{"compound": "NiAs-type BaO", "space_group": "P6₃/mmc, No. 194", "method": "r2SCAN+rVV10", "heat of formation [eV per atom]": -2.83, "observed": "BaO (NaCl type, Fm-3m): formation enthalpy = -553.5 kJ/mol (298 K)"}
{"compound": "SnPd₂Sc", "system": "(10-10) slab, film thickness ~12 Å, plane indexed on the ordered lattice, Ag replacing the outermost Pd atoms", "method": "r2SCAN", "vacuum work function [eV]": 3.77}
{"compound": "Zr3PAs", "space_group": "Cmcm", "method": "HISS", "average volume per atom [Å³/atom]": 19.9}
{"compound": "ZnZr₃N", "space_group": "Cmcm, No. 63", "system": "neutral V_Zr center (15-fold site), simulation box of 30 atoms", "method": "r2SCAN", "density of states within about 0.4 eV of the Fermi energy [states/eV per atom]": 0.615}
{"compound": "In2SnS", "space_group": "I-42d", "system": "As substituting for Sn, 1 in 8", "method": "r2SCAN", "unit-cell parameter a [Å]": 6.229, "cell parameter along the c axis [Å]": 12.73, "average bond length at the dopant site (4 nearest neighbors) [Å]": 2.693, "relative change in volume per atom [%]": -0.684}
{"compound": "Rb2CaThSe4", "space_group": "P2/m", "system": "Ce substituting for Th, 1 in 4", "method": "SevenNet-0 (machine-learned potential)", "substitutional energy [eV]": 0.50}
{"compound": "CuInTe2", "space_group": "Pmn21", "system": "(100) surface, 4.4 Å film", "method": "LDA", "remark": "doubtful: it includes the strain energy of another functional's geometry", "surface formation energy [J/m²]": 0.36}
{"compound": "SnAuSb", "space_group": "F-43m, No. 216", "system": "neutral Sn_Au center, simulation box of 24 atoms", "method": "r2SCAN", "density of states within about 0.4 eV of the Fermi energy [states/eV per atom]": 0.343}
{"compound": "BaIrRhO6", "space_group": "P312", "method": "vdW-DF3-opt1", "remark": "doubtful: the average over energy may be far from the value at the Fermi level itself, and can even change the other way", "density of states within about 0.4 eV of the Fermi energy [states/eV per atom]": 0.627}
{"compound": "CoRuHfSc(110)", "space_group": "P4mm, No. 99", "system": "slab thickness = 8.9 Å", "method": "r2SCAN", "remark": "doubtful", "vacuum work function [eV]": 4.33}
{"compound": "Bi₄Sb₂Se₄S₂Te₃", "space_group": "P-1, No. 2", "method": "HSE06+D3", "average volume per atom [Å³/atom]": 29.8}
{"compound": "ZnCuNiZr", "space_group": "F-43m, No. 216", "system": "Pt_Ni center, 1 in every 8 substituted", "method": "vdW-DF-cx", "remark": "doubtful: it includes the strain energy of another functional's geometry", "substitutional energy [eV]": -0.89}
{"compound": "Al₅Ru", "space_group": "I4/mcm, No. 140", "system": "Pt_Ru center, 1 in every 8 substituted", "method": "r2SCAN+D3(BJ)-ATM", "density of states within about 0.4 eV of the Fermi energy [states/eV per atom]": 0.381}
{"compound": "Zr3Fe2Rh", "space_group": "P4/mmm", "system": "(101) surface, 12.0 Å film", "method": "vdW-DF-cx", "calculated bandgap [eV]": 0.00}
{"compound": "MgWPd6", "space_group": "P4/mmm", "system": "neutral Mg-on-Pd antisite (next to 2 Mg, 8 Pd and 2 W), 32-atom cell, from the pure elements", "method": "PET-OMat-S (machine-learned potential)", "defect formation enthalpy ΔH_f [eV]": 0.06}
{"compound": "β-ZrSi", "system": "Ga_Si center, 1 in every 12 substituted", "method": "r2SCAN+SOC", "substitutional energy [eV]": 0.26}
{"compound": "Ga₂CuAsSe₂(010)", "space_group": "Cmc2₁, No. 36", "system": "slab thickness = 6.8 Å", "method": "PBEsol+D3", "ionization potential [eV]": 5.08}
{"compound": "In₈Ag(100)", "space_group": "I4/mmm, No. 139", "system": "slab thickness = 9.8 Å", "method": "PBEsol", "calculated bandgap [eV]": 0.00}
{"compound": "BaPt4B4", "space_group": "I4/m", "system": "(001) surface, 3.5 Å film", "method": "HISS", "vacuum work function [eV]": 3.70}
{"compound": "PdIrLa₂(010)", "space_group": "P2₁/m, No. 11", "system": "slab thickness = 6.5 Å", "method": "r2SCAN", "vacuum work function [eV]": 3.07}
{"compound": "Sr₅N₂S₂(110)", "space_group": "C2/m, No. 12", "system": "slab thickness = 13.4 Å", "method": "HISS", "ionization potential [eV]": 3.81}
{"compound": "NbFeSr₂O₆", "space_group": "P2₁/c, No. 14", "system": "neutral V_Nb center, simulation box of 40 atoms", "method": "HSE06", "remark": "not the ground state", "calculated max. energy gap near E_F [eV]": 1.394, "calculated E_gap (HOMO-LUMO) [eV]": 0.000, "net μ_spin per cell [μ_B]": 15, "maximum local spin moment [μ_B]": 3.995, "observed": "undoped NbFeSr2O6 (cubic double perovskite, Fm-3m): band gap = 2.06 eV"}
{"compound": "Ga₂AsBi(110)", "space_group": "I-42d, No. 122", "system": "slab thickness = 14.9 Å", "method": "HSE06", "calculated E_g (direct) [eV]": 0.788}
{"compound": "HfS₂", "system": "Ti_Hf center in a sheet, 6.25% Ti-doped", "method": "HSE06", "thickness t measured between outermost atomic centres [Å]": 2.892, "average bond length at the dopant site (6 nearest neighbors) [Å]": 2.450, "per-atom area change ΔA/A_0 [%]": -0.732}
{"compound": "Mo₄W₃HfN₈", "space_group": "Pm, No. 6", "system": "O_N center (site 2 of 8), 1 in every 16 substituted", "method": "HSE06", "density of states within about 0.4 eV of the Fermi energy [states/eV per atom]": 0.255}
{"compound": "Ag₆Pd₂Pt", "space_group": "C2/m, No. 12", "method": "vdW-DF3-opt2", "remark": "doubtful: it includes the strain energy of another functional's geometry", "heat of formation [eV per atom]": -0.03}
{"compound": "BaRuRhP2", "space_group": "I-4m2", "system": "(100) surface, 7.9 Å film", "method": "r2SCAN", "surface formation energy [J/m²]": 1.38}
{"compound": "SnLiCsCl₆", "space_group": "P312, No. 149", "method": "HSE06", "calculated E_g (direct) [eV]": 4.584}
{"compound": "AlNiGe(110)", "space_group": "F-43m, No. 216", "system": "slab thickness = 5.9 Å", "method": "HSEsol", "density of states within about 0.2 eV of the Fermi energy [states/eV per atom]": 0.297}
{"compound": "Al₂PtCa", "system": "(11-20) slab, ca. 9 Å thick, in the ordered crystal's own setting", "method": "HSE06", "vacuum work function [eV]": 3.90}
{"compound": "AuCoIr₂La₆", "space_group": "R3, No. 146", "system": "Rh_Ir center (next to 1 Au and 6 La), 1 in every 6 substituted", "method": "HSE06", "density of states within about 0.4 eV of the Fermi energy [states/eV per atom]": 0.648}
{"compound": "SnZnGe₂O₇", "space_group": "C2, No. 5", "method": "BEEF-vdW", "calculated max. energy gap near E_F [eV]": 2.446, "calculated E_gap (HOMO-LUMO) [eV]": 2.446}